Formula & Space group & Case & lab value & Method & Remark & Result \\
\hline
ordered Hf0.5Zr0.5C & P4/mmm & - & - & PBE & - & N(E) within ~0.2 eV of E_F 0.141 states/eV per atom \\
Rh2CeP2 & P4/nmm & (100) slab, 6.2 Å film & - & WC & - & N(E) within ~0.2 eV of E_F 1.329 states/eV per atom \\
pyrite-type PdSe2 & - & (001) slab, 6.1 Å film & - & LDA & - & N(E) within ~0.2 eV of E_F 0.248 states/eV per atom \\
TiWO4 & I-4m2 & (100) surface, 5.8 Å film & - & AM05 & - & N(E) within ~0.2 eV of E_F 0.538 states/eV per atom \\
NiCuFe2 & P4/mmm & - & - & PBE & - & N(E) within ~0.2 eV of E_F 0.747 states/eV per atom; average v_F 3.772 10⁵ m/s; spin polarisation in the vicinity of the Fermi level -52.41 %; maximum spin magnetic moment on a single atom 2.642 μ_B \\
NiPtRu2 & Cm & (010) slab, 4.0 Å film & - & PBEsol & - & N(E) within ~0.2 eV of E_F 1.744 states/eV per atom \\
TaTiGe2Si2 & C2 & - & - & r2SCAN & - & N(E) within ~0.2 eV of E_F 0.280 states/eV per atom \\
C40 NbSi2 & P6422 & (0001) surface, 8.8 Å film & - & LDA & - & N(E) within ~0.2 eV of E_F 0.785 states/eV per atom \\
In4Li5 & P-3m1 & (10-10) slab, 8.2 Å film & - & r2SCAN & doubtful: the cells may differ in a second way, such as a distortion that only some of them made, so their differences needn't come from the stated change & N(E) within ~0.2 eV of E_F 0.296 states/eV per atom \\
L12 FePd3 & - & - & ordered moment = 2.73 μB (AuCu3 type, for Fe, literature value, atomic order possibly incomplete) & LDA & - & N(E) within ~0.2 eV of E_F 0.946 states/eV per atom; spin polarisation in the vicinity of the Fermi level -47.85 %; maximum spin magnetic moment on a single atom 3.248 μ_B \\
SrHfSbBi & R3m & (11-20) slab, 6.4 Å film & - & PBEsol & - & N(E) within ~0.2 eV of E_F 0.936 states/eV per atom \\
NiSi2 & Fm-3m & (110) slab, 9.6 Å film & - & PBEsol & - & N(E) within ~0.2 eV of E_F 0.339 states/eV per atom \\